MgPtNiAl (F-43m), neutral antisite Al on the Ni sublattice, relative to the pure elements, supercell of 32 atoms / LDA / E_f: 0.80 eV
IrAsTe (Pmn21), neutral antisite Ir on the Te sublattice, relative to the pure elements, supercell of 24 atoms / r²SCAN / E_f: 2.93 eV
A15 Ta3Pt, neutral O at an interstitial site, supercell size: 32 atoms, chemical potential limit: Ta-rich / r²SCAN+D3(BJ)-ATM (remark: doubtful: it includes the strain energy of another functional's geometry) / E_f: -2.56 eV
In2SiO5 (P-1), neutral O monovacancy (site 9 of 10), relative to the pure elements, supercell of 32 atoms / HSE06 / E_f: 5.24 eV
ScZrIrAg (F-43m), neutral Zr monovacancy, relative to the pure elements, supercell of 32 atoms / PBEsol / E_f: 1.24 eV
Ru6Al5P (Immm), neutral Al-on-Ru antisite (next to 6 Al, 2 P and 6 Ru), 24-atom cell, from the pure elements / HSE06 (remark: doubtful: it includes the strain energy of another functional's geometry) / E_f: -0.26 eV
Na2CdSnCl6 (R3), neutral antisite Sn on the Na sublattice (site 2 of 2), relative to the pure elements, supercell of 30 atoms / MACE-MPA-0+D3(BJ) (machine-learned potential) / E_f: 2.82 eV
Sr5Ga2Al3Sn (P-6m2), neutral antisite Al on the Ga sublattice, relative to the pure elements, supercell of 33 atoms / PBEsol / E_f: 0.53 eV
Ba2La2NiTe2O12 (R-3), neutral La monovacancy, relative to the pure elements, supercell of 38 atoms / PBEsol / E_f: 12.60 eV
SnGe6Se3Te4 (Cm), neutral Ge-on-Se antisite (site 1 of 3), 56-atom cell, from the pure elements / HSE06 (remark: doubtful: it includes the strain energy of another functional's geometry) / E_f: 1.87 eV
ZrTi2Pt9 (P4/mmm), neutral antisite Pt on the Ti sublattice, relative to the pure elements, supercell of 24 atoms / SevenNet-l3i5 (machine-learned potential) / E_f: 3.13 eV
Zn2Ga2Al3 (P-1), neutral Ga monovacancy, relative to the pure elements, supercell of 28 atoms / WC (remark: doubtful: it includes the strain energy of another functional's geometry) / E_f: 0.33 eV
Mg15Si (P-6m2), neutral Mg monovacancy (site 5 of 5), supercell size: 48 atoms, chemical potential limit: Si-rich / HSE06 (remark: doubtful: it includes the strain energy of another functional's geometry) / E_f: 0.73 eV
Ca5Ag (C2/m), neutral Ag vacancy, 36-atom cell, Ca-rich / r²SCAN / E_f: 0.40 eV
Mg3IrZn8 (Cm), neutral C at an interstitial site, relative to the pure elements, supercell of 36 atoms / r²SCAN / E_f: 3.02 eV
AgCu6In (P-6m2), neutral Cu monovacancy (site 1 of 2), relative to the pure elements, supercell of 24 atoms / SevenNet-l3i5 (machine-learned potential) / E_f: 0.58 eV
BaGaAl (P3m1), neutral Al monovacancy, relative to the pure elements, supercell of 54 atoms / MACE-MPA-0 (machine-learned potential) / E_f: 1.25 eV
La2RuAgC (P4/mmm), neutral native La interstitial, relative to the pure elements, supercell of 30 atoms / r²SCAN+SOC (remark: doubtful: it includes the strain energy of another functional's geometry) / E_f: 4.18 eV
InAl5N5P (Cm), neutral antisite P on the N sublattice (site 4 of 5), relative to the pure elements, supercell of 36 atoms / HSE06 (remark: doubtful: it includes the strain energy of another functional's geometry) / E_f: 3.05 eV
Be12Nb (I4/mmm), neutral Nb monovacancy, supercell size: 52 atoms, chemical potential limit: Nb-rich / HSE06 (remark: doubtful: it includes the strain energy of another functional's geometry) / E_f: 4.20 eV
BaSrGa4O8 (P-31m), neutral Li interstitial, 42-atom cell, from the pure elements / r²SCAN / E_f: 0.82 eV
Ba3CaIr2O9 (P-3m1), neutral Ba vacancy (site 2 of 2), 30-atom cell, from the pure elements / r²SCAN (remark: doubtful) / E_f: 7.34 eV
FePd2Ni (P2/m), neutral Ni-on-Pd antisite (next to 4 Fe, 2 Ni and 6 Pd), 32-atom cell, from the pure elements / LDA (remark: doubtful: it includes the strain energy of another functional's geometry) / E_f: 0.27 eV
Ta3W3Mo (R3m), neutral Mo monovacancy, relative to the pure elements, supercell of 28 atoms / r²SCAN / E_f: 5.00 eV